Simulation summary

Formula & Symmetry & Functional & Compression modulus [GPa] \\
\hline
Pt2ZrAl & P6_3/mmc, hexagonal & PBEsol & 195 \\